Simulation summary

V₄N₅ [I4/m, No. 87] by PET-MAD-S 1.6 (machine-learned potential) -> Voigt–Reuss–Hill shear modulus 160.9 GPa, E_VRH 402.8 GPa, C11 429.0 GPa, C12 141.6 GPa, C13 175.2 GPa, C33 643.6 GPa
BaPtAl₂ [R3m, No. 160] by SevenNet-0 (machine-learned potential) (remark: without LO-TO splitting) -> ω_max(Γ) 366 cm-1
CaTi2O4 [Cmcm], Al substituting for Ti, 1 in 12 by PBEsol -> near-Fermi-level density of states (DOS, window half-width ≈ 0.4 eV) 0.397 states/eV per atom
SrThCl₆ [R3̄, No. 148] by PET-OMat-S+D3(BJ) (machine-learned potential) -> K_0 17 GPa
Na₃Bi (sodium bismuthide) [P3̄c1, No. 165], (101̄1) surface, 10.3 Å thin film by HSE12s+SOC (remark: doubtful: it includes the strain energy of another functional's geometry) -> surface energy σ 0.41 J/m²
CaV₂O₅ [Pmmn, No. 59] by PBEsol (remark: not the ground state) -> maximum local spin moment 0.965 Bohr magnetons
Ti₉In₃O₂ [P3̄m1, No. 164], neutral indium-on-titanium antisite (In_{Ti}) (13-fold site), relative to the pure elements, supercell of 28 atoms by PBEsol -> E_f 1.29 eV
(001) LaRh₄Sn₆ surface [I4̄2m, No. 121], 4.8 Å thin film by HSEsol -> work function φ 4.62 eV
(100) K₂CuO₂ surface [I4/mmm, No. 139], 7.7 Å thin film by HSE06 (remark: doubtful) -> CBM depth below vacuum 2.84 eV
(110) Mg₃Sc₄Al surface [P4/mmm, No. 123], 12.3 Å thin film by LDA -> work function φ 3.40 eV
L12 NbRu3 [Pm-3m], In substituting for Nb, 1 in 8 by r2SCAN+SOC (remark: doubtful) -> energy of substitution 2.03 eV
SnO₂ (tin dioxide) [Fd3̄m, No. 227], (001) surface, 6.7 Å thin film by HSE06@PBE -> computed band gap 2.69 eV; vs measured: bulk SnO2 (phase not stated): band gap 3.6 eV (bulk, approximate)
BaV₃O₈ [P2₁/m, No. 11] by HSE12 -> computed E_LUMO − E_HOMO 3.537 eV, maximum local spin moment 0.780 Bohr magnetons
4H-germanium carbide, neutral interstitial copper atom (Cuᵢ), Ge-rich limit, 32-atom supercell by MS-PBEl (remark: doubtful: it includes the strain energy of another functional's geometry) -> E_f 6.00 eV
ordered Sn₀.₂₅Ge₀.₇₅S₀.₂₅Se₀.₇₅ [Pm, No. 6] by AM05 -> heat of formation -0.30 eV per atom
ZrSHBr [R3m, No. 160] by rev-vdW-DF2 -> computed band gap 1.94 eV